Calculations on N substituting for O (site 2 of 2) in GaAlO3 (space group R32) (4.17% N) with HSE06@PBE yield a computed energy of the lowest unoccupied state relative to the highest occupied state of 2.552 eV, a total magnetic moment per cell of 1 μ_B and a max. atomic spin moment m<sub>s</sub> of 0.266 μ_B.

Calculations on CdMgZn<sub>4</sub>O<sub>6</sub> (space group R3) with MACE-MPA-0 (machine-learned potential) yield an average volume per atom of 13.0 Å³ per atom.

Calculations on a (110)-oriented surface of NaLaO<sub>2</sub> (sodium lanthanum oxide) (space group I4<sub>1</sub>/amd) (film thickness 8.5 Å) with PBE+D3 (remark: doubtful: it includes the strain energy of another functional's geometry) yield a specific surface energy of 1.52 J m-2.

Calculations on the (010) Ga<sub>3</sub>P<sub>2</sub>Sb surface (space group Imm2) (film thickness 6.1 Å) with RPBE yield a specific surface energy of 0.65 J m-2.